Calculated properties

Task: estimate the r2SCAN result for the O-site F dopant in a-InGaZnO4 (270 K/ps quench) (charge state +1, fluoride ion, bond lengths F–Ga 1.92 Å, F–Zn 2.16 and 2.17 Å) (remark: a learned potential made the glass).
Answer: highest harmonic wavenumber of the defect's atoms, with the host held 421 cm-1 and Bader charge of that F -0.80 e

Q: What does LDA on r2SCAN+rVV10 geometries give for a freestanding (101)-oriented tetragonal Hf0.5Zr0.5O2 (P42/nmc) thin film with a thickness of 5 cation layers (bare slab biaxially strained by +3%, Hf and Zr on alternating cation planes, indices based on a 3.6 × 3.6 × 5.2 Å unit cell) (remark: not checked against measurements; it may have no barrier to the lower form; only metastable)?
A: The surface energy (mean of both faces, relative to the equally strained crystal) is 1.5 J/m2, the energy relative to the bulk monoclinic (P21/c) phase without strain is 613.5 meV per cation and the vacuum level at the polarization's positive face minus that at its negative face is -0.11 eV.

Q: What does r2SCAN on r2SCAN+rVV10 geometries give for the reaction P-O + HF → P-F + H-O of one molecule with one P-O bond in phosphosilicate glass with one P to eight Si (modelled as Si32P4O74) (at one 1.58 Å bond picked for a low transition state, with the attacked P bonded to 4 O, and the leaving O to 1 P and 1 Si at an angle of 137° to the bond) (remark: barely checked against measurements; the glass is a bond-switching model; other bonds change too; probably about 0.2 eV too low, to judge by coupled cluster on molecules; the highest of 2 saddles; the H passes by way of another atom; a higher saddle may lie on the way)?
A: The transition-state energy (relative to the free gas and the empty glass) is 0.71 eV and the activation barrier (from the molecule's lowest state beside the bond) is 1.36 eV.

Q: What does transition-state theory on optB88-vdW//r2SCAN+rVV10 give for Hf(NO3)4 adsorbed on a full inhibitor layer of aniline (bound by aniline → C6H6N* + ½ H2; 5.4 per nm²), less one molecule per cell, on clean Cu(111) (1.48 nm² surface unit cell, gas-phase pressure of 10 Pa) (remark: not checked against measurements; with estimated vibrations)?
A: The log10 of the equilibrium fractional coverage by the intact molecule, ignoring reactions (250 °C) is -8.4.

Task: estimate the rev-vdW-DF2 result for adsorbed TaCl3 on Si-terminated TaSi2(10-12) (remark: the surface itself rearranges).
Answer: shortest bond from adsorbate Ta to surface Si 2.58 Å, shortest bond from adsorbate Ta to surface Ta 2.97 Å, shortest bond from adsorbate Cl to surface Ta 2.57 Å and longest Ta-Cl bond length within the adsorbate 2.49 Å

Task: estimate the PBEsol ΔSCF on r2SCAN+rVV10 geometries result for a surface Al atom (bonded to 6 Ru and 3 Al, and to N of the adsorbate; 0.1 Å above the adsorbate-free surface's top heavy atom) beside reacted Sn(NMe2)4 (split into C6H18N3Sn (on Al and Ru) and C2H6N (on Al and Ru)) on bare RuAl(110) (coverage 1.00 per nm²) (remark: its lab check passed, but had no case like this; its calibration, in a metal, may not carry over; other products may be lower).
Answer: core-level Al 2p3/2 binding energy (from the Fermi level, calibrated to one measured line) 72.10 eV

Task: estimate the PBE0-D3(BJ)//ωB97X-D3(BJ) result for the reaction ScCl2(SH)(g) + e⁻ → ScCl(SH)⁺(g) + Cl(g) + 2e⁻ (remark: not checked against measurements).
Answer: thermochemical threshold energy at 0 K 12.00 eV

Task: estimate the ωB97M-V//ωB97X-D3(BJ) result for the electron-induced dipolar dissociation of gaseous NHBr into Br⁻ and NH⁺ (remark: not checked against measurements; a ground state's spin is unsure).
Answer: thermochemical threshold energy at 0 K 12.30 eV

Q: What does r2SCAN+rVV10 give for atomic N adsorbed on Si(100)-(2×1), with one OH and one H on each dimer, and every OH on the same side of the row (coverage 0.85 per nm²) (remark: the gap nearly closes, so it's sensitive to the cell and method; a bond of the surface opens)?
A: The shortest bond from adsorbate N to surface Si is 1.66 Å.

Q: What does r2SCAN give for substitutional N at the O site in a-InGaZnO with In:Ga:Zn = 3:1:1 (O site with d(O–Ga) = 2.00 Å and d(O–In) = 2.19, 2.32, 2.34 Å in the defect-free cell, ε_F at CBM, μ = ½E(N2) and ½E(O2)) (remark: a learned potential made the glass; not checked against measurements, and a related check on crystals missed; a single hole may be bound too weakly; one site in one model)?
A: The formation energy (charge 0) is 4.94 eV.

Q: What does r2SCAN+rVV10//rev-vdW-DF2 give for the dissociation of adsorbed SiH2I into adsorbed SiH2 and I on Mo(321) (remark: the same calculation in rev-vdW-DF2 missed its lab check; the saddle is mainly another motion than the bond's breaking)?
A: The activation barrier from the adsorbed reactant is 0.17 eV.

Q: What does r2SCAN give for interstitial H in amorphous Ga-Zn oxide (Ga:Zn = 1:5) (remark: a learned potential made the glass; not checked against measurements; the RPA puts such levels lower in energy; some of its traps are shallow in r2SCAN, and may ionise in a larger cell)?
A: The standard deviation over sites of the transition level (+1/-1) is 0.18 eV and the standard deviation over sites of the transition level (+1/-1, after any downhill hop at each charge) is 0.19 eV.

Q: What does r2SCAN+rVV10 give for polar o-ZrO2 with 6.25% of the cations replaced by Y and 1.56% of the O sites left vacant as compensation ((001) epitaxial film, biaxial strain of -2%, alloy modelled by one Zr30Y2O63 SQS, spatially uniform switching by oxygen transit through the metal planes, via Pbcm) (remark: this method missed its lab check; real films switch at far lower fields)?
A: The intrinsic coercive field from the path's steepest slope (forward) is 15.6 MV/cm and the intrinsic coercive field from the path's steepest slope (backward) is 16.8 MV/cm.

Q: What does HSE06 on r2SCAN geometries give for an extra Ru atom in borophosphosilicate glass with three B and two P to 14 Si (charge +1, Fermi level at mid-gap, mean over cells' lowest sites) (remark: not checked against measurements; the glass is a bond-switching model)?
A: The solution energy (against a free Ru atom) is -2.23 eV.

Task: estimate the r2SCAN + T-matrix and Boltzmann transport result for substitutional F on the P site in InP (indium monophosphide) (1E20 defects/cm3 of charge +2, F relaxes away from the ideal site, phonon scattering by carriers not included) (remark: this method missed its lab check on dopants that give free carriers; the defect's scattering is probably a little low; rough, as a distortion around the defect is nearly unstable).
Answer: lattice thermal conductivity at 300 K (free paths limited by boundaries to 20 nm) 3.22 W/(m K), lattice thermal conductivity at 300 K (free paths limited by boundaries to 100 nm) 5.50 W/(m K) and lattice thermal conductivity at 300 K (free paths limited by boundaries to 1000 nm) 7.92 W/(m K)

Q: What does HSE06 ΔSCF on r2SCAN+rVV10 geometries give for an F atom (bonded to Al of the surface; accepting 2 H bonds from N) of reacted HF (split into F (on Al) and H (on N)) on AlN(0001) with NH2 (θ = 3/4) and NH3 (θ = 1/4) coadsorbed on separate top-layer Al atoms (θ = 1.00 nm⁻²) (remark: not checked against measurements; the slab has an unscreened polarization field; other products may be lower)?
A: The core-level F 1s binding-energy shift (relative to F bonded to H in gaseous HF) is -5.51 eV.

Task: estimate the ωB97M-V//ωB97X-D3(BJ) result for the gas-phase dissociation W(iPr)Cl5⁻ → WCl5 + iPr⁻ (remark: not checked against measurements; far from the other functionals).
Answer: dissociation energy at 0 K 4.88 eV

Task: estimate the r2SCAN result for a dangling bond on a Si atom bound to one other Si and two O atoms in the vicinity of the SiO2 interface on (110) Si0.75Ge0.25 pseudomorphic to Si (1.4 Å into the amorphous SiO2 from interface 1, total charge 0, reaction: Si• + NH3 → Si-NH2 + H) (remark: one path at one site in one model; the released atom ends up bonded, not free; an end point may not be fully relaxed; the path dips below its end; not checked against measurements).
Answer: energy of the final state relative to the neutral dangling bond alone and NH3 in the gas -0.28 eV

Q: What does RPBE give for chlorine displaced off-center from the aluminum lattice site in CuAl in C2/m (Al sublattice 4i, first neighbor Cu, first-neighbor distance 2.50 Å, cell choice β = 125°) (remark: not checked against measurements)?
A: The formation energy relative to that of Cl's most stable site (extreme Cu-rich limit, where a native defect costs no energy) is 0.07 eV, the formation energy relative to that of Cl's most stable site (extreme Al-rich limit, where a native defect costs no energy) is 0.73 eV and the formation energy relative to that of Cl's most stable site (chemical potentials midway between their two extremes) is 0.33 eV.

Task: estimate the r2SCAN with semicore states result for an O atom (bonded to 3 Ga at 1.85 to 1.94 Å) in amorphous 1:3:2 indium-gallium-zinc oxide (quenched sample no. 1, free of defects) (remark: such values missed their lab check; a learned potential made the glass).
Answer: quadrupole coupling C_Q of ¹⁷O 5.16 MHz

Task: estimate the HSE06 on r2SCAN geometries result for an O atom (bonded to 3 In and 1 Ga; 2.02 Å from the defect) at interstitial H (charge -1; as a hydroxyl; nearest metals Ga at 2.3 Å, In at 2.6 Å, Ga at 2.7 Å, In at 3.0 Å and Ga at 3.5 Å) in amorphous In-Ga-O with In:Ga = 2:1 (remark: such values missed their lab check; a learned potential made the glass; it may ionize in a larger cell; metals trap two of the electrons, and in HSE06 such forms are almost never as stable as charge +1; includes a lasting rearrangement of the glass).
Answer: quadrupole coupling C_Q of ¹⁷O -4.24 MHz

Q: What does LDA give for polar orthorhombic (Pca21) HfO2 ((101) film at 0% biaxial strain, single domain, axis 1 the long one and 3 along the polarization as counted from fluorite) (remark: not checked against measurements)?
A: The elastic constant C44 is 97 GPa, the elastic constant C55 is 103 GPa and the elastic constant C66 is 145 GPa.

Q: What does r2SCAN with a full core hole give for an O atom (of a hydroxyl; neighbours Zn at 2.14 Å (which has 5 O), In at 2.18 Å (6 O), In at 2.37 Å (6 O); H at 0.967 Å; 0.97 Å from the defect) at interstitial H (charge +1; as a hydroxyl; nearest metals Zn at 2.5 Å, Zn at 2.6 Å, In at 2.7 Å, In at 2.8 Å and Ga at 2.9 Å) in amorphous In-Ga-Zn oxide (In:Ga:Zn = 1:1:2) (1 eV broadening, energy scale calibrated to ZnO's measured peak) (remark: such values missed their lab check; a learned potential made the glass; includes a lasting rearrangement of the glass)?
A: The onset of the O K-edge absorption (where the cross-section reaches 0.25 Mb) is 533.13 eV, the centroid of the O K-edge absorption (over 528 to 548 eV) is 539.16 eV, the peak energy of the O K-edge absorption (1st of 3 peaks) is 534.9 eV, the peak energy of the O K-edge absorption (2nd of 3 peaks) is 538.7 eV and the peak energy of the O K-edge absorption (3rd of 3 peaks) is 546.5 eV.

Task: estimate the PBEsol result for tetragonal (P42/nmc) ZrO2 with La on 3.12% of the cation sites, Gd on 3.12% of the cation sites and compensating vacancies on 1.56% of the O sites (stress-free, one quasi-random Zr30LaGdO63 cell) (remark: not checked against measurements).
Answer: mean optical permittivity 5.52